- tetragonal Rh4Zn3P (rhodium zinc phosphide) (I4/mmm): PET-MAD-S 1.6 (machine-learned potential) stiffness matrix element C44 70.14 GPa, Poisson's ratio (Hill) 0.320, longitudinal wave speed cL in a polycrystal 5.300 km s⁻¹, transverse sound velocity vt of the polycrystalline aggregate 2.728 km s⁻¹, Debye temperature derived from elastic moduli 386.4 K
- hexagonal ordered Mg2PdGa0.5Al0.5 (P-6m2): PET-OMat-S (machine-learned potential) stiffness matrix element C44 40.23 GPa, Poisson's ratio (Hill) 0.270, longitudinal wave speed cL in a polycrystal 5.304 km s⁻¹, transverse sound velocity vt of the polycrystalline aggregate 2.979 km s⁻¹, Debye temperature derived from elastic moduli 374.6 K
- tetragonal ScVIr6 intermetallic (P4/mmm): PET-OMat-S (machine-learned potential) stiffness matrix element C44 210.7 GPa, Poisson's ratio (Hill) 0.256, longitudinal wave speed cL in a polycrystal 5.162 km s⁻¹, transverse sound velocity vt of the polycrystalline aggregate 2.957 km s⁻¹, Debye temperature derived from elastic moduli 399.0 K
- tetragonal Zr4WMn5 intermetallic (P4/mmm): PET-OMat-S (machine-learned potential) stiffness matrix element C44 40.40 GPa, Poisson's ratio (Hill) 0.329, longitudinal wave speed cL in a polycrystal 5.088 km s⁻¹, transverse sound velocity vt of the polycrystalline aggregate 2.569 km s⁻¹, Debye temperature derived from elastic moduli 343.8 K
- hexagonal CsNbS2 (cesium niobium sulfide) (P-6m2): PET-OMat-S (machine-learned potential) stiffness matrix element C44 35.34 GPa, Poisson's ratio (Hill) 0.255, longitudinal wave speed cL in a polycrystal 4.864 km s⁻¹, transverse sound velocity vt of the polycrystalline aggregate 2.790 km s⁻¹, Debye temperature derived from elastic moduli 324.6 K
- rhombohedral AuNi2IO6 (R3): PET-OMat-S (machine-learned potential) stiffness matrix element C44 17.96 GPa, Poisson's ratio (Hill) 0.374, longitudinal wave speed cL in a polycrystal 4.597 km s⁻¹, transverse sound velocity vt of the polycrystalline aggregate 2.063 km s⁻¹, Debye temperature derived from elastic moduli 301.9 K
- VWMoMn (P42/mmc): MACE-MPA-0 (machine-learned potential) stiffness matrix element C44 92.10 GPa, Poisson's ratio (Hill) 0.326, longitudinal wave speed cL in a polycrystal 6.057 km s⁻¹, transverse sound velocity vt of the polycrystalline aggregate 3.081 km s⁻¹, Debye temperature derived from elastic moduli 423.2 K
- Cu2CdPbTe4 (I-42m): PET-OMat-S (machine-learned potential) stiffness matrix element C44 18.00 GPa, Poisson's ratio (Hill) 0.355, longitudinal wave speed cL in a polycrystal 3.090 km s⁻¹, transverse sound velocity vt of the polycrystalline aggregate 1.466 km s⁻¹, Debye temperature derived from elastic moduli 154.8 K
- GaTlF6 (R-3): PET-MAD-S 1.6 (machine-learned potential) stiffness matrix element C44 42.43 GPa, Poisson's ratio (Hill) 0.199, longitudinal wave speed cL in a polycrystal 3.326 km s⁻¹, transverse sound velocity vt of the polycrystalline aggregate 2.039 km s⁻¹, Debye temperature derived from elastic moduli 283.1 K
- CuPN2 (I-42d): PET-OMAD-S (machine-learned potential) stiffness matrix element C44 114.8 GPa, Poisson's ratio (Hill) 0.306, longitudinal wave speed cL in a polycrystal 8.045 km s⁻¹, transverse sound velocity vt of the polycrystalline aggregate 4.256 km s⁻¹, Debye temperature derived from elastic moduli 670.0 K
- Sr5Ga5Pb (P-6m2): PET-MAD-S 1.6 (machine-learned potential) stiffness matrix element C44 24.51 GPa, Poisson's ratio (Hill) 0.236, longitudinal wave speed cL in a polycrystal 3.579 km s⁻¹, transverse sound velocity vt of the polycrystalline aggregate 2.103 km s⁻¹, Debye temperature derived from elastic moduli 228.9 K
- Zr2Te (P63/mmc): PET-OMat-S (machine-learned potential) stiffness matrix element C44 72.99 GPa, Poisson's ratio (Hill) 0.235, longitudinal wave speed cL in a polycrystal 4.779 km s⁻¹, transverse sound velocity vt of the polycrystalline aggregate 2.814 km s⁻¹, Debye temperature derived from elastic moduli 319.8 K